Calculated properties

At the HSE06@PBE level, a Pb$_2$P$_2$S$_7$(001) slab (C2) (film thickness 14.6 Å) shows a calculated band gap of 2.56 eV.